First-principles data

When an O atom (bonded to 1 In, 1 Ga and 1 Zn; 2.57 Å from the defect) at an O vacancy holding one H (charge -1; as H on metal; the missing O was bonded to 2 In, 1 Ga and 1 Zn; nearest metals Ga at 1.8 Å, Zn at 1.9 Å, In at 2.3 Å, In at 3.5 Å and In at 3.6 Å) in amorphous InGaZnO₄ cooled from the melt at 270 K/ps is calculated with HSE06 on r2SCAN geometries (remark: such values missed their lab check; a learned potential made the glass; metals trap two of the electrons, and in HSE06 such forms are almost never as stable as charge +1; includes a lasting rearrangement of the glass), the ¹⁷O C_Q is 5.23 MHz.
We ran PBEsol ΔSCF on r2SCAN+rVV10 geometries on a C atom (bonded to 3 H and S; one of 2 alike) of gaseous dimethyl sulfide (Me2S) (isolated molecule) and found that its C 1s BE (vs. E_vac, one-point calibration to experiment) is 291.23 eV and its shift in C 1s core ionisation energy relative to carbon attached to 4 H in CH₄ gas is 0.39 eV.
When the gas-phase dissociation SiH2(OtBu) → SiH(OtBu) + H is calculated with CCSD(T)//ωB97X-D3(BJ) (remark: not checked against measurements), the D_0 is 2.30 eV.
We ran LC-ωPBE-D3(BJ)/SMD//B3LYP-D4 on the aqueous cleavage of the Si-O bond of Si(CH3)3-OSi(OH)3 (a cluster model of a silylated oxide or low-k film) by water (helped by H2PO4⁻) (3 further explicit waters, etchant at 1 mol/L, direct path with no adduct) (remark: this method missed its lab check) and found that its free energy of activation ΔG_act (25 °C, max. rise from reactants or any prior minimum) is 106.3 kJ mol⁻¹ and its log10 of the pseudo-first-order Eyring rate constant per bond in s⁻¹ at 25 °C and 1 mol/L etchant is -5.8.
We ran HSE06 on r2SCAN geometries on the coherent twin interface on the (111) plane in GaP in F4̄3m, #216 (rotational twin, periodic array with a spacing of 34 Å) (remark: not checked against measurements; a shift away from the gap comes only from the repetition) and found that its theoretical BGN is 0.003 eV, its ΔE_VBM (E_VBM minus that of the perfect crystal) is 0.011 eV and its ΔE_c relative to the perfect crystal (positive = higher in energy) is 0.009 eV.
We ran harmonic transition-state theory on RPBE//rev-vdW-DF2 on the reaction Rh(acac)(cod)* → Rh(cyclo[CH2CH2CHCHCH2CHCHCH])(acac)* + H* on Rh(111) precovered with 0.6 acac per nm² (1.57 nm² cell, acac: acetylacetonate, cod: 1,5-cyclooctadiene) (remark: may be too fast, as any rise to the separated fragments isn't counted) and found that its log10 of the reactive sticking coefficient at 300 °C, neglecting site blocking by the layer is -20.2.
We ran RPBE on an O vacancy near the interface of HfO2/SiO2 on Si(001) (model 2) (0.8 Å into the amorphous SiO2 from interface 1, the upper (001) face of Si against SiO2, total charge 0, reaction: Si-Si + H2O → Si-OH + H-Si) (remark: one path at one site in one model; not checked against measurements) and found that its relative energy of the initial state (zero: separated neutral site and H₂O gas molecule) is 0.43 eV, its apparent activation energy relative to the separated neutral site and gas-phase H₂O is 1.69 eV and its final-state energy relative to the isolated neutral site and gas-phase H₂O is -0.91 eV.
We ran optB88-vdW//r2SCAN+rVV10 on H2O adsorbed on a full inhibitor layer of aniline (bound by aniline → C6H6N* + ½ H2; 2.0 per nm²) on clean Co(0001) surface (surface cell area 1.47 nm²) (remark: r2SCAN+rVV10 missed its lab check on layers' densities and losses; includes a rearrangement of the surface) and found that its energy of molecular adsorption, with negative values meaning bound is -0.49 eV.